Ca2Pd6Ga (space group C2/m), -1% uniaxial strain along [100] by r2SCAN => length of lattice vector a 9.611 Å, b-axis length 5.677 Å, c-axis lattice parameter 6.126 Å, theoretical density 8.087 g/cm3, mean NN distance 2.587 Å, minimum first-shell distance around Pd 2.457 Å